crystal, symmetry, case, theory, remark, result
In2O3, C2/m, at 2 GPa, r²SCAN, -, harmonic mean of the directional hole effective masses 1.218 m_e
MgZnO2, P3m1, "ε_[11-20] = -3%, uniaxial", GGA-PBEsol, doubtful, harmonic mean of the directional hole effective masses 0.759 m_e
Pb2La2ZnW2O12, R-3, -, r²SCAN, -, harmonic mean of the directional hole effective masses 1.433 m_e
C6H18Si2Se, C2/c, -, rVV10, doubtful, harmonic mean of the directional hole effective masses 4.649 m_e
half-Heusler TiNiGe, F-43m, "ε_[111] = +1.6%, uniaxial", DFT-LDA, -, harmonic mean of the directional hole effective masses 0.875 m_e; strain energy 2.604 meV atom⁻¹; stress along the uniaxial loading direction (positive for tension) 4.087 GPa
CsCdInCl6, P312, -, HSE, doubtful, harmonic mean of the directional hole effective masses 8.258 m_e
BaHfSb2O8, C2/m, -, mBEEF, doubtful, harmonic mean of the directional hole effective masses 4.015 m_e
MgZn2F6, P-31m, -, r²SCAN, -, harmonic mean of the directional hole effective masses 2.222 m_e
CsRb3Pd2H8, P-4, 4 GPa, GGA-PBEsol, doubtful, harmonic mean of the directional hole effective masses 1.818 m_e
Rb2UO4, Cmmm, -, MS-PBEl, -, harmonic mean of the directional hole effective masses 3.687 m_e
MgCd2HgS4, I-42m, -0.8% uniaxial strain along [100], revTPSS, -, harmonic mean of the directional hole effective masses 0.378 m_e; median optical transition energy 5.667 eV
willemite-II Si3N4, I-43d, -, GFN1-xTB (tight binding), doubtful, harmonic mean of the directional hole effective masses 2.371 m_e
BaCaAsBr, R-3m, -, GGA-PBEsol, doubtful, harmonic mean of the directional hole effective masses 4.459 m_e
CaGaNO, Pca2_1, -, GGA-PBEsol, doubtful, harmonic mean of the directional hole effective masses 1.329 m_e
TlAgPtF6, P312, -, r²SCAN, -, harmonic mean of the directional hole effective masses 4.531 m_e; VRH shear modulus G 4.84 GPa; VRH-averaged elastic modulus E 13.67 GPa; c11 50.68 GPa; c12 45.20 GPa
MgCd3SeTe3, Amm2, -, WC, -, harmonic mean of the directional hole effective masses 0.222 m_e
Se2S, P1, -3.6% biaxial strain in the (001) plane, r2SCAN+D3(BJ), doubtful, harmonic mean of the directional hole effective masses 0.772 m_e
Pb3ZrHf2O9, Cm, -, LAK, doubtful, harmonic mean of the directional hole effective masses 0.877 m_e
PbCd4Te5, R3m, -, GGA-PBEsol, -, harmonic mean of the directional hole effective masses 0.557 m_e
BaSn2O3, C2/c, -, vdW-DF-C09, -, harmonic mean of the directional hole effective masses 0.691 m_e
CsNbCl6 (caesium hexachloroniobate(V)), F-43m, -, GGA-PBEsol, doubtful, harmonic mean of the directional hole effective masses 2.202 m_e
Ga5Al3TeSe7, P3m1, -0.75% biaxial strain in the (0001) plane, SCAN, -, harmonic mean of the directional hole effective masses 0.262 m_e
benzene I (C6H6), -, (010) in-plane biaxial strain of +1.5%, r2SCAN+rVV10, -, harmonic mean of the directional hole effective masses 2.312 m_e
pyrochlore calcium pyrotantalate, -, "uniaxially strained by +1% along [110], zero transverse strain", GGA-PBEsol, -, harmonic mean of the directional hole effective masses 1.606 m_e; strain energy 0.990 meV atom⁻¹; stress along the uniaxial loading direction (positive for tension) 2.898 GPa